With G0W0@ωB97X-D3(BJ)//ωB97X-D3(BJ), we obtain for gaseous MoOCl(OiPr) (name: chloro(isopropoxo)oxomolybdenum) (remark: not checked against measurements) a binding energy of occupied level 19, counted from the highest, with levels of like energy grouped of 16.3 eV, a binding energy of occupied level 20, counted from the highest, with levels of like energy grouped of 17.0 eV, a binding energy of occupied level 21, counted from the highest, with levels of like energy grouped of 20.0 eV, a binding energy of occupied level 22, counted from the highest, with levels of like energy grouped of 23.1 eV, a binding energy of occupied level 23, counted from the highest, with levels of like energy grouped of 24.2 eV and a binding energy of occupied level 24, counted from the highest, with levels of like energy grouped of 24.4 eV.

With ωB97M-V//ωB97X-D3(BJ), we obtain for the gas-phase insertion SiBr4 + GeH2 → GeH2BrSiBr3 an Eckart tunnelling factor κ at 100 °C for the highest TS of 1, an Eckart tunnelling factor κ at 200 °C for the highest TS of 1, an Eckart tunnelling factor κ at 300 °C for the highest TS of 1 and an Eckart tunnelling factor κ at 400 °C for the highest TS of 1.

With r²SCAN, we obtain for an extra Ge atom in amorphous Ti38B25N37 (relaxed from the largest voids, mean over sites) (remark: a learned potential made the glass) an electrons lost by Ge at its resting site (Bader analysis) of 0.11 e, a Bader volume of Ge at its equilibrium site of 16.6 Å^3, a magnetic moment on Ge at its relaxed site of 0 μ_B and a shortest Ge–X distance (X = any atom), relaxed geometry of 2.01 Å.

With r²SCAN, we obtain for a Re dopant on a Ga site (ReGa) in zincblende GaP in F-43m a nearest-neighbour Re–P distance, charge state +1 of 2.31 Å, an off-center displacement of Re (charge state +1) of 0.04 Å, a nearest-neighbour Re–P distance, charge state 0 of 2.30 Å, an off-center displacement of Re (charge state 0) of 0.03 Å, a nearest-neighbour Re–P distance, charge state -1 of 2.28 Å and an off-center displacement of Re (charge state -1) of 0.08 Å.

Calculations on an unsupported (001) nanosheet comprising 6 cationic layers of m-HfO2 (P21/c) (p(2×1), clean surfaces, 1 Ba on Hf sites plus 1 O vacancy per 53 Å², dopants one cation layer below the surface) with r2SCAN+rVV10 (remark: not checked against measurements) yield a mean Δ bond vector, doped vs undoped, in cation layer 1 from the dopant-side face of 0.84 Å, a mean Δ bond vector, doped vs undoped, in cation layer 2 from the dopant-side face of 0.85 Å, a mean Δ bond vector, doped vs undoped, in cation layer 3 from the dopant-side face of 0.29 Å, a mean Δ bond vector, doped vs undoped, in cation layer 4 from the dopant-side face of 0.13 Å, a mean Δ bond vector, doped vs undoped, in cation layer 5 from the dopant-side face of 0.07 Å and a mean Δ bond vector, doped vs undoped, in cation layer 6 from the dopant-side face of 0.05 Å.

Calculations on the reaction Si-H + HBr → Si-Br + H2 of one molecule with one Si-H bond in hydrogenated amorphous silicon carbonitride (SiCN:H) with 21% H (modelled as Si46N32C26H28) (at one 1.5 Å bond picked as typical, with the attacked Si bonded to H at 1.50, C at 1.82, C at 1.84 and C at 1.88 Å, and the leaving H to 1 Si) with r2SCAN+rVV10 (remark: not checked against measurements; the glass is a bond-switching model; other bonds change too; this glass's gap and easiest reactions may be those of defects) yield a pre-reaction complex (PRC) formation energy from the free gas molecule and the empty glass host of 1.02 eV.

With r2SCAN with HSE06 band edges, we obtain for a Sr dopant on an Al site (SrAl) in gallium aluminum arsenide Ga7AlAs8 in F-43m (alloy with ordered site occupancies) (remark: this method missed its lab check on levels) a no-phonon line energy for electron trapping by the defect in charge state 0 of 0.98 eV, a lattice relaxation energy for electron capture by the 0 charge state of 0.24 eV, an average phonon energy ⟨ħω⟩ for electron trapping at a defect of charge 0 of 18 meV, a HR factor S, lower limit (e⁻ capture, charge state 0) of 13.4, a classical CC-diagram barrier to nonradiative electron trapping by a defect of charge 0 of 0.58 eV and an emission linewidth at 300 K for electron capture by the 0 charge state of 0.27 eV.

With rev-vdW-DF2, we obtain for an ordered monolayer of the carboxylic acid C9H18O2 (R-COOH → RCOO* + H*, R = octyl, H* on a surface anion) on clean α-Al2O3(1-102) surface (coverage 4.11 molecules nm⁻², 1 per surface cell) (remark: this kind of calculation missed its lab check; such tilts were far too large) an angle between the chain axis and the surface normal of 46 deg.

With rev-vdW-DF2//r2SCAN+rVV10, we obtain for the reaction O-TiCl3* + H2O → O-TiCl2(OH)* + HCl (co-reactant's ligand exchange; following O-H* + TiCl4 → O-TiCl3* + HCl; the grafted Ti is bonded to one O and one OH of the surface) on hydroxylated anatase TiO2(001) with 4.7 terminal OH/nm² (lateral cell area of 1.28 nm²) (remark: not checked against measurements) an overall reaction energy at the best site found, separated reactants to separated products of -0.34 eV.

With PBEsol ΔSCF on r2SCAN geometries, we obtain for Ir on Ti's site in tetragonal SrTiO3 in I4/mcm (charge -1, atom: Sr with 12 O at 2.67 to 2.86 Å and 1 Ir at 3.38 Å, 3.4 Å from the defect) (remark: such values missed their lab check, which had only other elements) a Sr 3d core-level shift relative to the perfect crystal of 0.15 eV.

With r2SCAN on HSE06 geometries, we obtain for the W-Ba pair (WHf–BaHf) in baddeleyite-type HfO2 (charge -2, spin 1, about C1 symmetry, nucleus: O with 1 W at 1.97 Å, 1 Hf at 2.01 Å and 1 Ba at 2.56 Å, 1.97 Å from the atom with the most spin) (remark: in a test radical the isotropic part was over 25% off the all-electron value) a ¹⁷O hyperfine coupling (Axx + Ayy + Azz)/3 of -2.59 MHz and a ¹⁷O anisotropic HFCC A_aniso (A∥ = A_iso + 2A_aniso) of -2.59 MHz.

With r2SCAN molecular dynamics, we obtain for a primary As recoil in indium gallium arsenide InGaAs2 (CuAu-ordered zinc blende structure, bonded to 2 Ga and 2 In, 144-atom cell at 0 K, kicked along [1 -0.15 -0.7], 42° from pointing at a bonded neighbour, on a line that passes 1.1 Å from the As atom 4.2 Å ahead, one trajectory after a recoil of 15.7 eV) a time at which the potential energy reaches its maximum of 252.9 fs, a distance of the primary knock-on atom (PKA) from its initial position when the potential energy is highest of 4.93 Å, a minimum As–As distance reached in the cell of 2.00 Å, a minimum As–Ga distance reached in the cell of 2.19 Å, a minimum As–In distance reached in the cell of 2.04 Å and a minimum Ga–Ga distance reached in the cell of 3.43 Å.

With DD-PBE0 on HSE06 geometries, we obtain for the Ti-F pair (TiHf–FO) in zircon-type HfSiO4 (charge -1, spin 1, about Cs symmetry, nucleus: Hf with 8 O at 2.10 to 2.31 Å, 3.55 Å from the atom with the most spin) (remark: hardly checked against measurements for such a metal; the isotropic part lacks core polarization) a ¹⁷⁷Hf Fermi contact hyperfine interaction of 6.14 MHz and a ¹⁷⁷Hf anisotropic hyperfine parameter b (A∥ = a + 2b) of -0.15 MHz.

With PBE0-D3(BJ) on r2SCAN+rVV10 geometries, we obtain for the reaction La-O + H2 → La-H + H-O of one molecule with one La-O bond in a-La2Si2O7 (one typical site: 2.43 Å bond, attacked La with 8 O neighbors, leaving O with 1 Si and 2 La neighbors, angles to the bond 108° and 157°) (remark: barely checked against measurements; a learned potential made the glass; other bonds change too; probably about 0.2 eV too low, to judge by coupled cluster on molecules; the search is unsure in glasses with a metal; the attacked bond doesn't fully break) an energy of the activated complex relative to the free gas and the bare glass of 1.57 eV.

With HSE06 on r2SCAN geometries, we obtain for As substituting for Se at the Se core of a 30° Shockley partial in zinc selenide ZnSe in F-43m (dislocation with b = 1/6⟨112⟩ and u = ⟨110⟩ on the (111) slip plane, lowest-energy core found, one defect per 16.0 Å of dislocation) (remark: not checked against measurements; includes the potential of a charged line, which depends on the cell) a core-site defect level (+1/-1) above bulk Ev of 1.92 eV.

With PBEsol on rescaled r2SCAN geometries, we obtain for (111) cleavage with Ru replacing Ir atoms at the fracture plane in Ir in Fm-3m (3.91 Ru atoms/nm² (1 per 4 primitive surface cells), charge-neutral supercell, cleaved between atomic layers 2.22 Å apart) (remark: not checked against measurements; may be of another magnetic state) a change in work of separation per Ru solute atom vs. the undoped crystal, without surface relaxation of 0.33 eV, a σ_max of the rigid traction–separation curve (estimated at the r²SCAN peak position) of 45.8 GPa and an estimated change in peak cohesive stress (σ_max − σ_max,pure)/σ_max,pure at the r2SCAN peak-traction opening of 2.4 %.

Calculations on randomly distributed Ag_Mo substitutional defects in Mo in Im-3m (defect-to-lattice-site ratio 12.0:100) with r2SCAN on PBEsol geometries yield an approximate relative contribution of molybdenum to the PDOS at EF of 94 % and an approximate relative contribution of silver to the PDOS at EF of 6 %.

With r²SCAN, we obtain for a Ga atom (bonded to 4 O; to 5 O without the defect; 2.37 Å from the defect) at an O vacancy holding one H (charge +1; as H on metal; the missing O was bonded to 1 In and 3 Ga; nearest metals Ga at 1.9 Å, Ga at 1.9 Å, Ga at 2.4 Å, In at 2.7 Å and Ga at 3.2 Å) in amorphous In-Ga oxide (In:Ga = 1:2) (remark: not checked against measurements; a learned potential made the glass; without the cell's charged background, about 0.2 eV higher per unit of positive charge; with the core hole its sign may differ) a Ga 1s XPS binding energy shift (initial-state approximation) referenced to the mean of all Ga sites in the defect-free film of 0.42 eV and an initial-state Ga 1s core-level binding energy shift relative to the same atom in the defect-free structure of 0.30 eV.

With r2SCAN+rVV10, we obtain for (2×1)-reconstructed Ge(100) carrying one H on every dimer atom and 2.3 adsorbed HCl/nm² (A = 1.28 nm² per surface cell) (remark: a rebuilt layer, which a real surface needn't reach; from a provisional projection) a mean Ge–Ge back-bond ICOHP before modification (intact bonds, lifted surface Ge bonded to 1 added H) of -4.79 eV and an average back-bond ICOHP after modification (intact bonds to Ge only, lifted surface Ge coordinated to 1 added H) of -5.37 eV.

Calculations on a Ga atom (bonded to 4 O at 1.84 to 1.88 Å) (the higher in coupling of 2 such) in amorphous In-Ga-O with In:Ga = 1:5 (defect-free quenched configuration #8) with r²SCAN (remark: such values missed their lab check; a learned potential made the glass) yield a nuclear quadrupole coupling constant C_Q of ⁷¹Ga of 10.8 MHz and an asymmetry ηQ of the quadrupole coupling tensor of 0.75.

Calculations on a gain peak (mostly the free N-H stretch of hydrogen-bonded NH2 bonded to Mo) in the infrared difference spectrum (after less before, reacting groups only, field normal to the surface, 20 cm-1 line width) of the step O-MoOCl3* + NH3 → O-MoOCl2(NH2)* + HCl (earlier: MoOCl4 binds at O-H and loses Cl as HCl) on SiO2(101) (α-cristobalite, 4.9 single silanols/nm²) (A_cell = 1.6 nm²) with r2SCAN+rVV10 (remark: such values missed their lab check in r2SCAN+rVV10; the product may have lower forms) yield a harmonic normal-mode frequency of 3539 1/cm.

With PBEsol on HSE06 geometries, we obtain for the complex formed by a vanadium dopant on a Si site and a Cl dopant on a C site in 4H-SiC (4H polytype, charge -1, spin 3/2, on the hexagonal site of C and the hexagonal site of Si, about Cs symmetry, nucleus: V with 3 C at 1.99 to 2.00 Å and 1 Cl at 2.34 Å, part of the defect and with the most spin) (remark: not checked against measurements) a ⁵¹V quadrupolar coupling constant of -0.53 MHz.

With r²SCAN, we obtain for an In atom (bonded to 6 O at 2.05 to 2.53 Å) in amorphous In-Ga-Zn-O (In:Ga:Zn = 2:1:1) (defect-free quenched configuration #8) (remark: such values missed their lab check, which had only other elements; a learned potential made the glass) a C_Q(¹¹⁵In) of 360 MHz and an asymmetry ηQ of the quadrupole coupling tensor of 0.73.

Calculations on the aqueous cleavage of the Si-N bond of Si(NH2)2(OH)-NHSiH3 (a cluster model of silicon nitride) by acid hydrolysis with H3O⁺ (2 further explicit waters, etchant at 1 mol/L, associative path) with ωB97M-V/C-PCM//B3LYP-D4 (remark: this method missed its lab check; the change with temperature is unreliable; probably overstates the barrier, as another protonated group would leave first; ωB97M-V's Si-N barriers are far below those from measured etch rates) yield a log10 of the per-bond transition state theory rate in s⁻¹ at 80 °C in 1 M etchant of 4.1 and a log10 of the per-bond transition state theory rate in s⁻¹ at 160 °C in 1 M etchant of 5.4.

With TASK, we obtain for an O monovacancy near the interface of SnO(001) capped with amorphous Al2O3 (2.8 Å inside the SnO layer from interface no. 2, 4-fold Sn coordination) (remark: one site in one model; one charge is only metastable; the same calculation in HSE06 missed its lab check) a thermodynamic charge transition level ε(+1/0) referenced to the SnO valence band maximum of -0.08 eV.

With HSE06 ΔSCF on r2SCAN geometries, we obtain for an In atom (with a share of the trapped electrons; neighbours O at 2.09, 2.22, 2.27 and 2.29 Å; nearest metal In at 2.86 Å; 2.52 Å from the defect) at interstitial H (charge -1; as a hydroxyl; nearest metals In at 2.5 Å, In at 2.6 Å, In at 2.8 Å, In at 3.0 Å and In at 3.3 Å) in amorphous In-Ga-O with In:Ga = 3:1 (remark: not checked against measurements; a learned potential made the glass; it may ionize in a larger cell; metals trap two of the electrons, and in HSE06 such forms are almost never as stable as charge +1; without the cell's charged background, about 0.2 eV higher per unit of positive charge) an In 3d binding energy relative to the average for indium in the defect-free film of -0.30 eV.

Calculations on Mo3Al in Pm-3n (Cr3Si-type structure, in shear on (001) along [110], other stresses relaxed) with r²SCAN yield a shear modulus G at small strain of 112 GPa.

Calculations on rock-salt AlN co-doped with 16.7 at.% Mg and 16.7 at.% Ge (cation basis) (fully relaxed Al32Mg8Ge8N48 supercell, one special quasi-random structure) with GGA-PBEsol (remark: the same calculation in r2SCAN+rVV10 missed its lab check) yield a ΔE relative to wurtzite of 250.6 meV per formula unit.

Calculations on the vacancy-Hf pair (VN–HfSi) in beta-Si3N4 in P63/m (N site surrounded by 3 Si atoms averaging 1.73 Å away, m_tot(q = +3) = 0 μB, m_tot(q = +2) = 1 μB, q = +2 not in its ground-state configuration) with DD-r2SCAN (remark: one charge is never the lowest (negative U); one vibration describes it poorly; such barriers missed their lab check, and real ones can be far lower) yield an Eb,p (classical, CC diagram, q = +2 before capture) of 0.12 eV and an activation barrier for capture of a hole at charge +2, Marcus model of 0.11 eV.

Calculations on the (553) surface of TiN in Fm-3m (unreconstructed, vicinal to Ti-ended (111), lowest-energy edge termination in PBEsol at midway chemical potentials, whose least coordinated atom is Ti with 3 neighbours, with 0.67 more N atoms per period than the crystal and its terraces would have) with GGA-PBEsol (remark: not checked against measurements) yield a specific surface energy (chemical potentials midway between the pure elements' limits) of 3.54 J m⁻².

Calculations on tetragonal-phase Hf0.5Zr0.5O2 with space group P42/nmc (in-plane cell vectors of the polar phase's (101) plane scaled by -2% biaxial strain, own orientation of lowest energy, one special quasi-random Hf16Zr16O64 cell) with HSE06 on r2SCAN+rVV10 geometries (remark: not checked against measurements) yield an E_HOMO − E_HOMO(polar Pca2_1 film), anion-aligned of -0.08 eV and an E_CBM − E_CBM(polar Pca21 film), aligned at the anions of 0.12 eV.

With r2SCAN with a full core hole, we obtain for an O atom (neighbours Ga at 1.84 Å (which has 4 O), In at 2.07 Å (5 O), In at 2.24 Å (6 O)) in amorphous In-Ga-O with In:Ga = 1:1 (pristine, quenched model 6, 1 eV broadening, energies calibrated against the measured ZnO peak) (remark: not checked against measurements; a learned potential made the glass) a σ_peak (O K-edge absorption, 1st of 4 peaks) of 1.05 Mb, an absolute height of the 2nd of 4 peaks in the oxygen K-edge absorption spectrum of 1.02 Mb, a photoabsorption cross-section σ at the 3rd of 4 O K-edge peaks of 0.86 Mb and a σ_abs at the 4th of 4 O K-edge maxima of 0.40 Mb.